Computed values

1. Mn2IrPd (C2/m), neutral Mn vacancy, 32-atom cell: GGA-PBEsol mean outward displacement of first-shell atoms from the defect site -0.016 Å, largest displacement magnitude among host-lattice atoms 0.060 Å
2. ordered MoSe0.5Te1.5 (P3m1, trigonal), point defect V_Te^0 (site 1 of 3), 24-atom supercell: rev-vdW-DF2 mean outward displacement of first-shell atoms from the defect site -0.095 Å, largest displacement magnitude among host-lattice atoms 0.121 Å
3. ordered AuAl1.25Ga0.75 (P-43m, cubic), point defect V_Ga^0, 24-atom supercell: GGA-PBE mean outward displacement of first-shell atoms from the defect site 0.011 Å, largest displacement magnitude among host-lattice atoms 0.053 Å
4. 4H-silicon carbide, point defect V_C^0 (site 2 of 2), 72-atom supercell: GGA-PBE mean outward displacement of first-shell atoms from the defect site -0.019 Å, largest displacement magnitude among host-lattice atoms 0.036 Å
5. ordered Ge0.75Si0.25O2 (C2, monoclinic), point defect V_O^0 (site 1 of 4), 24-atom supercell: GGA-PBE mean outward displacement of first-shell atoms from the defect site -0.282 Å, largest displacement magnitude among host-lattice atoms 0.397 Å
6. ordered Pt2Ge0.5Si0.5 (C2/m, monoclinic), point defect Pt_Ge^0, 24-atom supercell: GGA-PBEsol mean outward displacement of first-shell atoms from the defect site 0.069 Å, largest displacement magnitude among host-lattice atoms 0.318 Å
7. Mo2W2SeS7 (Cm, monoclinic), point defect V_S^0 (site 1 of 7), 24-atom supercell: PBE+D3(BJ) mean outward displacement of first-shell atoms from the defect site -0.045 Å, largest displacement magnitude among host-lattice atoms 0.069 Å
8. TiNbRuMo (F-43m), neutral Ti-on-Mo antisite, 32-atom cell: GGA-PBEsol mean outward displacement of first-shell atoms from the defect site 0.005 Å, largest displacement magnitude among host-lattice atoms 0.025 Å
9. ordered Mg0.5Zn0.5O (P-4m2, tetragonal), point defect Mg_Zn^0, 64-atom supercell: GGA-PBE mean outward displacement of first-shell atoms from the defect site -0.017 Å, largest displacement magnitude among host-lattice atoms 0.019 Å
10. iridium oxide (P42/mnm, tetragonal), point defect V_O^0, 24-atom supercell: r²SCAN mean outward displacement of first-shell atoms from the defect site -0.131 Å, largest displacement magnitude among host-lattice atoms 0.206 Å
11. Zn5MgTe6 (P1, triclinic), point defect V_Te^0 (site 6 of 6), 24-atom supercell: GGA-PBEsol mean outward displacement of first-shell atoms from the defect site -0.290 Å, largest displacement magnitude among host-lattice atoms 0.841 Å
12. L12 Fe3Ni (Pm-3m), neutral Ni vacancy, 32-atom cell: GGA-PBEsol mean outward displacement of first-shell atoms from the defect site -0.082 Å, largest displacement magnitude among host-lattice atoms 0.082 Å
13. MoTaS2Se2 (P3m1, trigonal), point defect V_S^0 (next to 3 Mo), 24-atom supercell: PBE+D3(BJ) mean outward displacement of first-shell atoms from the defect site -0.018 Å, largest displacement magnitude among host-lattice atoms 0.072 Å
14. CuSrP (P63/mmc, hexagonal), point defect V_P^0, 24-atom supercell: r²SCAN mean outward displacement of first-shell atoms from the defect site 0.265 Å, largest displacement magnitude among host-lattice atoms 0.265 Å
15. PbCdTe2 (R-3m), neutral Te-on-Cd antisite, 28-atom cell: LDA mean outward displacement of first-shell atoms from the defect site 0.077 Å, largest displacement magnitude among host-lattice atoms 0.080 Å
16. ScInN2 (R-3m), neutral In vacancy, 28-atom cell: r²SCAN mean outward displacement of first-shell atoms from the defect site 0.127 Å, largest displacement magnitude among host-lattice atoms 0.129 Å